formula & space group & system & functional & maximum long-time d-shell magnetic moment in the paramagnetic phase [μB] & largest instantaneous d-shell magnetic moment [μB] \\
\hline
tetragonal MoW & P4/nmm & 2 + 2 superlattice & PBEsol+DMFT & 0.039 & 1.730 \\